Formula & Symmetry & Method & Energy of formation [eV per atom] \\
\hline
ScNaInHg & P4/nmm & PBEsol & -0.29 \\
Sc$_{2}$Se$_{2}$Te & No. 160 & LDA & -1.59 \\